Simulation summary

Formula	Space group	Case	Functional	Remark	Result
strontium calcium selenide Sr₃CaSe₄	P4/mmm	holes	HSE06 + spin-orbit coupling	-	Seebeck coefficient at 600 K (doping 1e+18 per cm³) 585 μV/K; Seebeck coefficient at 600 K (doping 1e+19 per cm³) 388 μV/K; Seebeck coefficient at 600 K (doping 1e+20 per cm³) 199 μV/K; Seebeck coefficient at 600 K (doping 1e+21 per cm³) 68 μV/K
Ba₃SrGe₂O₈	P-3m1	electron carriers	HSE06 + spin-orbit coupling	-	Seebeck coefficient at 600 K (doping 1e+18 per cm³) -462 μV/K; Seebeck coefficient at 600 K (doping 1e+19 per cm³) -268 μV/K; Seebeck coefficient at 600 K (doping 1e+20 per cm³) -103 μV/K
gallium aluminum nitride GaAl₃N₄	Pmn2₁	holes	r2SCAN + spin-orbit coupling	-	Seebeck coefficient at 600 K (doping 1e+18 per cm³) 692 μV/K; Seebeck coefficient at 600 K (doping 1e+19 per cm³) 495 μV/K; Seebeck coefficient at 600 K (doping 1e+20 per cm³) 305 μV/K; Seebeck coefficient at 600 K (doping 1e+21 per cm³) 159 μV/K
hP12-WB₂	-	electron carriers	r2SCAN + spin-orbit coupling	The undoped crystal's own electrons and holes change the coefficient by 10 μV/K or more up to 10²¹ per cm³ at 300 K, up to 10²¹ at 600 K and up to 10²¹ at 900 K, and the second set's often at heavier doping and lower temperature too. Those values hang on the overlap, and on giving electrons and holes the same relaxation time. r2SCAN can close a real gap	Seebeck coefficient at 600 K (doping 1e+18 per cm³) -5 μV/K; Seebeck coefficient at 600 K (doping 1e+19 per cm³) -5 μV/K; Seebeck coefficient at 600 K (doping 1e+20 per cm³) -5 μV/K; Seebeck coefficient at 600 K (doping 1e+21 per cm³) -5 μV/K
kravtsovite (PdAg₂S)	-	holes	HSE06 + spin-orbit coupling	-	Seebeck coefficient at 600 K (doping 1e+18 per cm³) 2 μV/K; Seebeck coefficient at 600 K (doping 1e+19 per cm³) 2 μV/K; Seebeck coefficient at 600 K (doping 1e+20 per cm³) 3 μV/K; Seebeck coefficient at 600 K (doping 1e+21 per cm³) 12 μV/K
LaSb₃O₉	Cmcm	holes	r2SCAN + spin-orbit coupling	-	Seebeck coefficient at 600 K (doping 1e+18 per cm³) 703 μV/K; Seebeck coefficient at 600 K (doping 1e+19 per cm³) 505 μV/K; Seebeck coefficient at 600 K (doping 1e+20 per cm³) 307 μV/K; Seebeck coefficient at 600 K (doping 1e+21 per cm³) 116 μV/K
barium silver fluoride BaAgF₅	P-1	electron carriers	HSE06 + spin-orbit coupling	The electrons are so heavy that they may hop rather than move in bands, which the calculation assumes	Seebeck coefficient at 600 K (doping 1e+18 per cm³) -823 μV/K; Seebeck coefficient at 600 K (doping 1e+19 per cm³) -625 μV/K; Seebeck coefficient at 600 K (doping 1e+20 per cm³) -426 μV/K; Seebeck coefficient at 600 K (doping 1e+21 per cm³) -226 μV/K
Bi2O3	P-421c	electrons	r2SCAN + spin-orbit coupling	-	Seebeck coefficient at 600 K (doping 1e+18 per cm³) -459 μV/K; Seebeck coefficient at 600 K (doping 1e+19 per cm³) -265 μV/K; Seebeck coefficient at 600 K (doping 1e+20 per cm³) -101 μV/K
Li₄Ca₃Si₂N₆	C2/m	electron carriers	r2SCAN + spin-orbit coupling	-	Seebeck coefficient at 600 K (doping 1e+18 per cm³) -586 μV/K; Seebeck coefficient at 600 K (doping 1e+19 per cm³) -388 μV/K; Seebeck coefficient at 600 K (doping 1e+20 per cm³) -197 μV/K; Seebeck coefficient at 600 K (doping 1e+21 per cm³) -55 μV/K
strontium calcium telluride Sr₃CaTe₄	Cmmm	electron carriers	r2SCAN + spin-orbit coupling	-	Seebeck coefficient at 600 K (doping 1e+18 per cm³) -574 μV/K; Seebeck coefficient at 600 K (doping 1e+19 per cm³) -377 μV/K; Seebeck coefficient at 600 K (doping 1e+20 per cm³) -189 μV/K; Seebeck coefficient at 600 K (doping 1e+21 per cm³) -58 μV/K
Sr2Sb2O2S3	C2/m	electrons	HSE06 + spin-orbit coupling	-	Seebeck coefficient at 600 K (doping 1e+18 per cm³) -590 μV/K; Seebeck coefficient at 600 K (doping 1e+19 per cm³) -394 μV/K; Seebeck coefficient at 600 K (doping 1e+20 per cm³) -210 μV/K; Seebeck coefficient at 600 K (doping 1e+21 per cm³) -64 μV/K
Sr₄SbAsO	I4mm	electron carriers	r2SCAN + spin-orbit coupling	-	Seebeck coefficient at 600 K (doping 1e+18 per cm³) -446 μV/K; Seebeck coefficient at 600 K (doping 1e+19 per cm³) -254 μV/K; Seebeck coefficient at 600 K (doping 1e+20 per cm³) -99 μV/K
maleevite (BaSi₂B₂O₈)	-	holes	r2SCAN + spin-orbit coupling	The holes are so heavy that they may hop rather than move in bands, which the calculation assumes	Seebeck coefficient at 600 K (doping 1e+18 per cm³) 797 μV/K; Seebeck coefficient at 600 K (doping 1e+19 per cm³) 599 μV/K; Seebeck coefficient at 600 K (doping 1e+20 per cm³) 400 μV/K; Seebeck coefficient at 600 K (doping 1e+21 per cm³) 199 μV/K
BaYAgSe2S	Cmcm	electrons	r2SCAN + spin-orbit coupling	-	Seebeck coefficient at 600 K (doping 1e+18 per cm³) -535 μV/K; Seebeck coefficient at 600 K (doping 1e+19 per cm³) -338 μV/K; Seebeck coefficient at 600 K (doping 1e+20 per cm³) -158 μV/K; Seebeck coefficient at 600 K (doping 1e+21 per cm³) -48 μV/K
silver scandium telluride AgScTe₂	P-3m1	holes	r2SCAN + spin-orbit coupling	The undoped crystal's own electrons and holes change the coefficient by 10 μV/K or more up to 10¹⁸ per cm³ at 300 K, up to 10¹⁹ at 600 K and up to 10²⁰ at 900 K, and the second set's often at heavier doping and lower temperature too. Those values hang on the gap, and on giving electrons and holes the same relaxation time. r2SCAN usually makes a gap too narrow. HSE06 gives these bands a gap of 0.52 eV	Seebeck coefficient at 600 K (doping 1e+18 per cm³) 59 μV/K; Seebeck coefficient at 600 K (doping 1e+19 per cm³) 130 μV/K; Seebeck coefficient at 600 K (doping 1e+20 per cm³) 87 μV/K
Pt5InP	P4/mmm	electrons	HSE06 + spin-orbit coupling	-	Seebeck coefficient at 600 K (doping 1e+18 per cm³) -2 μV/K; Seebeck coefficient at 600 K (doping 1e+19 per cm³) -2 μV/K; Seebeck coefficient at 600 K (doping 1e+20 per cm³) -2 μV/K; Seebeck coefficient at 600 K (doping 1e+21 per cm³) -8 μV/K